First-principles data

Zn2InPN4 (space group I-4) was studied in RS-DDH, where its computed direct band gap equals 3.308 eV.

AgAuCdSiS4 (space group I-4) was studied in evGW0@r2SCAN, where its computed direct band gap equals 1.711 eV.

Within TPSS, CsY2Br7 (space group Cmmm) is found to have a computed direct band gap of 3.098 eV.

Within HSE06+D3, C6H12P2O8 (space group P-1) is found to have a computed direct band gap of 3.485 eV.